First-principles data

Mg3BiSb in P21/m by r2SCAN+rVV10 => one-dimensional r.m.s. amplitude of vibration of magnesium atoms at 0 K 0.065 Å, one-dimensional r.m.s. amplitude of vibration of bismuth atoms at 0 K 0.041 Å, one-dimensional r.m.s. amplitude of vibration of antimony atoms at 0 K 0.042 Å